DFT results

ωB97M-V//r2SCAN+rVV10 run on α-cristobalite SiO2(101) with 4.9 single silanols per nm², reaction O-H* + SiHCl3 → O-SiHCl2* + HCl (first ligand exchange), 1.63 nm² cell (remark: not checked against measurements) finished: adsorption energy of the reactant before it reacts (negative values mean binding) = -0.46 eV, net reaction energy including product desorption, from separated reactants to separated products = -0.44 eV, E_rxn with the gaseous product still adsorbed, relative to the separated reactants = -0.78 eV, desorption energy E_des (gaseous product) = 0.35 eV
HSE06 on r2SCAN geometries run on amorphous In-Ga-Zn oxide (In:Ga:Zn = 4:1:1), In atom (bonded to 5 O; 2.62 Å from the defect) at interstitial H (charge +1; as a hydroxyl; nearest metals Zn at 2.4 Å, In at 2.5 Å, In at 2.6 Å, In at 2.7 Å and In at 2.7 Å) (remark: such values missed their lab check, which had only other elements; a learned potential made the glass; the sign means little, as η is near 1) finished: ¹¹⁵In NQCC (C_Q) = 205 MHz
r2SCAN with a full core hole run on amorphous In-Ga-Zn-O (In:Ga:Zn = 3:1:1), O atom (of a hydroxyl; neighbours Zn at 1.99 Å (which has 4 O), In at 2.13 Å (5 O), Zn at 2.41 Å (5 O); H at 1.000 Å; 1.0 Å from the defect) at interstitial H (charge +1; as a hydroxyl; nearest metals Zn at 2.4 Å, Zn at 2.4 Å, In at 2.6 Å, Zn at 2.8 Å and Zn at 2.9 Å), broadened by 1 eV, energy scale aligned to the experimental peak of ZnO (remark: such values missed their lab check; a learned potential made the glass) finished: oxygen K-edge XAS onset (0.25 Mb cross-section threshold) = 532.96 eV, centroid energy of the O K-edge absorption spectrum between 528 and 548 eV = 539.56 eV, O K-edge XAS peak position (1st of 3 peaks) = 535.8 eV, energy of the 2nd of 3 peaks in the O K-edge XANES = 538.7 eV, O K-edge photoabsorption peak location (no. 3 of 3) = 546.3 eV
r2SCAN ΔSCF on r2SCAN+rVV10 geometries run on clean (1̄11)-oriented monoclinic HfO₂ surface, surface Hf atom (bonded to 6 O, and to Xe of the adsorbate; 1.2 Å below the adsorbate-free surface's top heavy atom) beside reacted XeF2 (split into Xe (on Hf) and 2 × F (on Hf)), surface coverage 0.76 nm⁻² (remark: its lab check passed, but had no case like this; other products may be lower; less sure for a transition metal in a compound) finished: ΔBE(Hf 4f7/2) vs. the substrate peak = 0.19 eV, ΔBE_initial(Hf 4f7/2) vs. substrate peak = 0.15 eV, final-state (screening) contribution to the Hf 4f7/2 binding energy shift from the substrate line = 0.04 eV